Calculated properties

Compound, Symmetry, Case, Functional, Result
orthorhombic Ca2ScO3, Immm, -, r²SCAN, "ρel-ph (T = 300 K, lowest-resistivity direction) 21.90 micro-ohm cm"
tetragonal FeNi, I4_1/amd, -, PBEsol, "ρel-ph (T = 300 K, lowest-resistivity direction) 2.83 micro-ohm cm; average phonon-limited current spin polarization 93 %; magnitude of the mean spin polarization P of the phonon-limited conductivity 93 %; maximum spin polarization of the phonon-limited current over all directions 94 %"
orthorhombic Rb3Au7, Cmmm, -, r²SCAN, "ρel-ph (T = 300 K, lowest-resistivity direction) 18.98 micro-ohm cm"
rhombohedral MgZr2, R-3m, -, r²SCAN, "ρel-ph (T = 300 K, lowest-resistivity direction) 42.21 micro-ohm cm"
Rh3Sn2Bi, P-62m, -, r²SCAN, "ρel-ph (T = 300 K, lowest-resistivity direction) 7.02 micro-ohm cm; electrical resistivity anisotropy ratio (max/min) 7.76; phonon-limited resistivity at 77 K from the Ziman formula (r2SCAN) 3.09 micro-ohm cm; r2SCAN phonon-limited TCR at 300 K 0.351 % per K; τ_Drude (300 K, r2SCAN) 19.4 fs; plasma energy ħω_p (r2SCAN) 3.88 eV"
cubic LuYFe4, F-43m, -, PBEsol, "ρel-ph (T = 300 K, lowest-resistivity direction) 24.25 micro-ohm cm; average phonon-limited current spin polarization -5 %; magnitude of the mean spin polarization P of the phonon-limited conductivity 5 %; maximum spin polarization of the phonon-limited current over all directions 5 %"
tetragonal NiZnAl4, P4/mmm, spin-orbit: if heavy, r²SCAN, "ρel-ph (T = 300 K, lowest-resistivity direction) 5.17 micro-ohm cm; electrical resistivity anisotropy ratio (max/min) 1.34; Ziman resistivity ρe-ph at T = 77 K (r²SCAN plus SOC correction, if any) 0.56 micro-ohm cm; relative increase in electron-phonon resistivity with temperature at 300 K in r²SCAN (spin-orbit correction included, if any) 0.399 % per K; electron Drude lifetime τD at T = 300 K from r2SCAN, with spin–orbit correction if any 16.8 fs; r2SCAN plasma energy including any spin-orbit correction 7.17 eV"
NbSiB, Pmmm, -, r²SCAN, "ρel-ph (T = 300 K, lowest-resistivity direction) 11.57 micro-ohm cm"
rhombohedral Mg2N, R-3m, spin-orbit: if heavy, r²SCAN, "ρel-ph (T = 300 K, lowest-resistivity direction) 21.86 micro-ohm cm; electrical resistivity anisotropy ratio (max/min) 1.38; Ziman resistivity ρe-ph at T = 77 K (r²SCAN plus SOC correction, if any) 2.60 micro-ohm cm; relative increase in electron-phonon resistivity with temperature at 300 K in r²SCAN (spin-orbit correction included, if any) 0.404 % per K; electron Drude lifetime τD at T = 300 K from r2SCAN, with spin–orbit correction if any 11.1 fs; r2SCAN plasma energy including any spin-orbit correction 4.29 eV"
rhombohedral Ca4ScN3, R-3m, spin-orbit: if heavy, r²SCAN, "ρel-ph (T = 300 K, lowest-resistivity direction) 5.09 micro-ohm cm; electrical resistivity anisotropy ratio (max/min) 131.62; Ziman resistivity ρe-ph at T = 77 K (r²SCAN plus SOC correction, if any) 0.64 micro-ohm cm; relative increase in electron-phonon resistivity with temperature at 300 K in r²SCAN (spin-orbit correction included, if any) 0.422 % per K; electron Drude lifetime τD at T = 300 K from r2SCAN, with spin–orbit correction if any 90.3 fs; r2SCAN plasma energy including any spin-orbit correction 2.67 eV"
orthorhombic Ti2Rh5Ga, Pbam, -, r²SCAN, "ρel-ph (T = 300 K, lowest-resistivity direction) 37.72 micro-ohm cm"
hexagonal ScMg3B8, P6/mmm, -, PBEsol, "ρel-ph (T = 300 K, lowest-resistivity direction) 7.27 micro-ohm cm; electrical resistivity anisotropy ratio (max/min) 1.42; phonon contribution to the electrical resistivity at 77 K (Ziman formula) 0.20 micro-ohm cm; phonon-limited TCR at 300 K 0.624 % per K; Drude transport lifetime τtr at T = 300 K 26.0 fs; plasma frequency (PBEsol) 4.55 eV"
tetragonal NaMn2Ge2, I4/mmm, -, PBEsol, "ρel-ph (T = 300 K, lowest-resistivity direction) 32.89 micro-ohm cm; magnitude of the mean spin polarization P of the phonon-limited conductivity 0.00 %; maximum spin polarization of the phonon-limited current over all directions 0.00 %"
tetragonal HfBi, P4/nmm, -, r²SCAN, "ρel-ph (T = 300 K, lowest-resistivity direction) 22.67 micro-ohm cm; electrical resistivity anisotropy ratio (max/min) 3.28; phonon-limited resistivity at 77 K from the Ziman formula (r2SCAN) 6.38 micro-ohm cm; r2SCAN phonon-limited TCR at 300 K 0.342 % per K; τ_Drude (300 K, r2SCAN) 9.1 fs; plasma energy ħω_p (r2SCAN) 4.27 eV"
TiBeSi, P-6m2, -, r²SCAN, "ρel-ph (T = 300 K, lowest-resistivity direction) 11.50 micro-ohm cm; electrical resistivity anisotropy ratio (max/min) 1.28; phonon-limited resistivity at 77 K from the Ziman formula (r2SCAN) 0.95 micro-ohm cm; r2SCAN phonon-limited TCR at 300 K 0.437 % per K; τ_Drude (300 K, r2SCAN) 36.1 fs; plasma energy ħω_p (r2SCAN) 3.17 eV"
ScAlGe, Cmcm, -, r²SCAN, "ρel-ph (T = 300 K, lowest-resistivity direction) 16.03 micro-ohm cm; electrical resistivity anisotropy ratio (max/min) 1.89; phonon-limited resistivity at 77 K from the Ziman formula (r2SCAN) 2.41 micro-ohm cm; r2SCAN phonon-limited TCR at 300 K 0.381 % per K; τ_Drude (300 K, r2SCAN) 14.3 fs; plasma energy ħω_p (r2SCAN) 4.07 eV"
tetragonal Pd2AuCd, P4/mmm, -, PBEsol, "ρel-ph (T = 300 K, lowest-resistivity direction) 2.07 micro-ohm cm; electrical resistivity anisotropy ratio (max/min) 1.51; phonon contribution to the electrical resistivity at 77 K (Ziman formula) 0.50 micro-ohm cm; phonon-limited TCR at 300 K 0.350 % per K; Drude transport lifetime τtr at T = 300 K 47.8 fs; plasma frequency (PBEsol) 6.19 eV"
tetragonal Rb2Zn2As2Br, I4/mmm, -, PBEsol, "ρel-ph (T = 300 K, lowest-resistivity direction) 24.82 micro-ohm cm; electrical resistivity anisotropy ratio (max/min) 649.90; phonon contribution to the electrical resistivity at 77 K (Ziman formula) 7.55 micro-ohm cm; phonon-limited TCR at 300 K 0.347 % per K; Drude transport lifetime τtr at T = 300 K 12.7 fs; plasma frequency (PBEsol) 3.22 eV"
hexagonal MoP, P-6m2, spin-orbit: if heavy, r²SCAN, "ρel-ph (T = 300 K, lowest-resistivity direction) 9.09 micro-ohm cm; electrical resistivity anisotropy ratio (max/min) 1.38; Ziman resistivity ρe-ph at T = 77 K (r²SCAN plus SOC correction, if any) 0.96 micro-ohm cm; relative increase in electron-phonon resistivity with temperature at 300 K in r²SCAN (spin-orbit correction included, if any) 0.411 % per K; electron Drude lifetime τD at T = 300 K from r2SCAN, with spin–orbit correction if any 14.5 fs; r2SCAN plasma energy including any spin-orbit correction 5.51 eV"
hexagonal Ni3GaTe2, P6_3/mmc, -, PBEsol, "ρel-ph (T = 300 K, lowest-resistivity direction) 16.54 micro-ohm cm; electrical resistivity anisotropy ratio (max/min) 4.99; phonon contribution to the electrical resistivity at 77 K (Ziman formula) 3.86 micro-ohm cm; phonon-limited TCR at 300 K 0.357 % per K; Drude transport lifetime τtr at T = 300 K 13.7 fs; plasma frequency (PBEsol) 3.97 eV"
hexagonal ScSe, P6_3/mmc, -, PBEsol, "ρel-ph (T = 300 K, lowest-resistivity direction) 44.04 micro-ohm cm; electrical resistivity anisotropy ratio (max/min) 2.01; phonon contribution to the electrical resistivity at 77 K (Ziman formula) 7.15 micro-ohm cm; phonon-limited TCR at 300 K 0.371 % per K; Drude transport lifetime τtr at T = 300 K 14.9 fs; plasma frequency (PBEsol) 2.49 eV"
hexagonal Sc3NiAl3Ge2, P-62m, spin-orbit: if heavy, r²SCAN, "ρel-ph (T = 300 K, lowest-resistivity direction) 29.66 micro-ohm cm; electrical resistivity anisotropy ratio (max/min) 1.67; Ziman resistivity ρe-ph at T = 77 K (r²SCAN plus SOC correction, if any) 3.52 micro-ohm cm; relative increase in electron-phonon resistivity with temperature at 300 K in r²SCAN (spin-orbit correction included, if any) 0.390 % per K; electron Drude lifetime τD at T = 300 K from r2SCAN, with spin–orbit correction if any 13.8 fs; r2SCAN plasma energy including any spin-orbit correction 3.22 eV"
trigonal TlHf3S6, P-3m1, -, r²SCAN, "ρel-ph (T = 300 K, lowest-resistivity direction) 104.07 micro-ohm cm"
tetragonal TiFeCo4Ge2, I4_1/amd, -, PBEsol, "ρel-ph (T = 300 K, lowest-resistivity direction) 60.08 micro-ohm cm; average phonon-limited current spin polarization -1 %; magnitude of the mean spin polarization P of the phonon-limited conductivity 1 %; maximum spin polarization of the phonon-limited current over all directions 17 %"